BaSeBr (Immm) by TASK → computed band gap 2.69 eV
HfFe2Pd9 (P4/mmm), -1% biaxial strain in the (110) plane by HSE12s → computed band gap 0.00 eV
In2AgCoNi2 (Amm2), on the lattice of Ni2AuAgIn2 by DFT-PBEsol → computed band gap 0.00 eV
TiLi2Ag2S4 (I-42m), +2% uniaxial strain along [001] by DFT-PBEsol → computed band gap 1.76 eV
Pb4Zn2Se3Te3 (C2/m) by DFT-HSE06 → computed band gap 0.89 eV
Pb2GeF8 (C2/m) by DFT-HSE06 → computed band gap 5.94 eV
ordered In0.5AlGa0.5AsBi (Cm), on the lattice of InAl2GaAs2Sb2 by WC → computed band gap 0.00 eV
Ag3BrI2 (Imm2) by B3PW91 → computed band gap 2.69 eV
CH3Cl3Sn (Pnma), at 3 GPa by HSE06+D3 → computed band gap 5.10 eV
ordered Cs0.5K0.5IO3 (Pm) by DD-RSH-CAM → computed band gap 5.74 eV
MoCa2SeO8 (I-4), +3.6% shear strain between [110] and [001] by DD-RSH-CAM → computed band gap 7.24 eV
TaNiCo8Nb2 (P3m1) by vdW-DF → computed band gap 0.00 eV
Cu2ZnSiTe4 (Ama2) by PBE0 → computed band gap 1.73 eV [lab value: Cu2ZnSiTe4 (tetragonal, I-42m): band gap = 1.47 eV]
Bi2Ge3O9 (P63/m), -3.6% biaxial strain in the (11-20) plane, other dimensions held by r²SCAN0 → computed band gap 5.49 eV
Rh2MnGe4 (P4/mmm) by DFT-PBEsol → computed band gap 0.00 eV
B8P6SbAs (Amm2), -3.6% uniaxial strain along [001] by evGW0@PBEsol → computed band gap 1.01 eV
YSbS (P4/nmm) by DFT-PBEsol → computed band gap 0.00 eV
octafluoronaphthalene (C10F8), +2.4% uniaxial strain along [010], other dimensions held by HISS → computed band gap 4.31 eV
GaTi3N2 (P6_3/mmc), at 5 GPa by DFT-HSE06 → computed band gap 0.00 eV
InGeTe3 (R-3), -4.5% biaxial strain in the (0001) plane, other dimensions held by PBEsol0 (remark: doubtful) → computed band gap 1.21 eV
BaAgLiSe2 (Cmme) by DFT-r2SCAN → computed band gap 1.92 eV
Cu2Ni7 (P-31m) by DFT-HSE06 (remark: doubtful: the cell isn't fully relaxed) → computed band gap 0.00 eV
GaAuSTe (P3m1) by SG4 → computed band gap 0.00 eV
tungsten(VI) oxide (P-42_1m), -2.4% uniaxial strain along [001] by LAK (remark: doubtful: the cell's symmetry or starting geometry may have kept it from a lower structure) → computed band gap 1.97 eV [lab value: unstrained WO3 (phase not stated): band gap = 2.8 eV (orthorhombic)]